r2SCAN+U run on o-MnYO3 finished: mean Bader charge (Y) = 2.24 e, mean Bader charge (Mn) = 1.79 e, mean Bader charge (O) = -1.35 e
DFT (r2SCAN) run on lanthanum rhodium zinc arsenide La2Rh4ZnAs3 [P-4m2] finished: mean Bader charge (La) = 1.59 e, mean Bader charge (Rh) = -0.58 e, mean Bader charge (Zn) = 0.28 e, mean Bader charge (As) = -0.38 e
DFT (r2SCAN) run on lithium tin sulfide Li4Sn3S8 [R-3m] finished: mean Bader charge (Li) = 0.89 e, mean Bader charge (Sn) = 1.73 e, mean Bader charge (S) = -1.10 e
DFT (r2SCAN) run on Sc4CPS2 [P2/m] finished: mean Bader charge (Sc) = 1.73 e, mean Bader charge (C) = -2.20 e, mean Bader charge (P) = -1.81 e, mean Bader charge (S) = -1.45 e
r2SCAN+U run on KNiAsO4·H2O [Pmn2_1] finished: mean Bader charge (K) = 0.87 e, mean Bader charge (Ni) = 1.37 e, mean Bader charge (H) = 0.63 e, mean Bader charge (As) = 2.77 e, mean Bader charge (O) = -1.26 e
r2SCAN+rVV10 run on potassium actinium bismuth telluride K2AcBiTe4 [P2/m] finished: mean Bader charge (K) = 0.80 e, mean Bader charge (Bi) = 0.91 e, mean Bader charge (Ac) = 1.91 e, mean Bader charge (Te) = -1.10 e
DFT (r2SCAN) run on lanthanum gallium silicide La2Ga2Si [Cmcm] finished: mean Bader charge (La) = 1.34 e, mean Bader charge (Ga) = -0.68 e, mean Bader charge (Si) = -1.32 e
DFT (r2SCAN) run on calcium manganese copper antimonide Ca3Mn2Cu2Sb4 [P-3m1] finished: mean Bader charge (Ca) = 1.44 e, mean Bader charge (Mn) = 0.73 e, mean Bader charge (Cu) = -0.26 e, mean Bader charge (Sb) = -1.31 e
DFT (r2SCAN) run on CsBC4N4 [I4_1/a] finished: mean Bader charge (Cs) = 0.93 e, mean Bader charge (B) = 2.13 e, mean Bader charge (C) = 0.59 e, mean Bader charge (N) = -1.35 e
DFT (r2SCAN) run on intermetallic Ti2Pd3 [Cmcm] finished: mean Bader charge (Ti) = 1.51 e, mean Bader charge (Pd) = -1.01 e
r2SCAN+rVV10 run on rubidium calcium lead antimonide Rb2CaPbSb2 [Ibam] finished: mean Bader charge (Rb) = 0.74 e, mean Bader charge (Ca) = 1.36 e, mean Bader charge (Pb) = 0.20 e, mean Bader charge (Sb) = -1.51 e
DFT (r2SCAN) run on intermetallic ZnIn4Sn [P2_1/c] finished: mean Bader charge (Zn) = -0.18 e, mean Bader charge (In) = 0.10 e, mean Bader charge (Sn) = -0.21 e